Calculated properties

When the (11-20) Pd3Pt surface in P-6m2 (8.2 Å film) is calculated with DFT-HSE06, the E_vac − E_F is 4.81 eV. We ran r²SCAN+rVV10 on Sr_Ca in double perovskite Ca2CoO6Te (1 in 8) (remark: doubtful: it includes the strain energy of another functional's geometry) and found that its substitution energy is 0.25 eV. When a neutral Ge-on-Co antisite in Hf3Co4Ge2Si2 in Immm (33-atom cell, from the pure elements) is calculated with DFT-PBEsol, the E_form is 1.24 eV. When the (1 0 0) MgSe3Zn2 surface in I-4m2 (4.0 Å film) is calculated with HSE03, the calculated minimum direct energy gap is 3.349 eV. We ran r²SCAN+SOC on Se substituting for S in Zr2S in P-3m1 (1 in 9) and found that its electronic density of states near the Fermi level (within about 0.4 eV) is 0.424 states/eV per atom. We ran HSE12s on the (0 1 0) AsCaZn surface in C2/m (8.4 Å film) and found that its IP is 3.45 eV. We ran DFT-HSE06 on Cd_Al (site 2 of 2) in D022 Al3Nb in I4/mmm (1 in 27) and found that its electronic density of states near the Fermi level (within about 0.4 eV) is 0.178 states/eV per atom. When a vanadium dopant on a Ta site in IrSiTa in Pnma (1 in 8) is calculated with DFT (LDA), the electronic density of states near the Fermi level (within about 0.4 eV) is 0.391 states/eV per atom. We ran DFT (LDA) on the (110) surface of Hf5CN4 in C2/m (12.1 Å film) and found that its E_vac − E_F is 3.30 eV. When Sn substituting for V in V3Cr4 in R-3 (1 in 12) is calculated with DFT-r2SCAN, the substitution energy is 1.42 eV. When CaPb2Te3 in Immm is calculated with DFT-HSE06, the calculated E_gap is 1.62 eV. We ran MS1 on BaHfO6PbZr in F-43m (remark: doubtful) and found that its reciprocal of the direction-averaged inverse hole effective mass is 1.602 m_e. When Mn2Ta3W in P4/mmm is calculated with DFT-HSE06, the electronic density of states near the Fermi level (within about 0.2 eV) is 0.413 states/eV per atom. We ran DFT-HSE06 on the (11-20) AsCdSbSn surface in R3m (8.9 Å film) and found that its IP is 5.14 eV. We ran PBEsol+U on V_O^{×} in alpha-F4OU (36-atom cell) and found that its net spin magnetization integrated over the cell is 2 Bohr magnetons and its largest local spin magnetic moment μ_spin is 1.074 Bohr magnetons. When the (11-20) surface of SrHgO2 in R-3m (11.5 Å film) is calculated with vdW-DF-C09 (remark: doubtful: it includes the strain energy of another functional's geometry), the surface energy per unit area is 0.86 J/m2.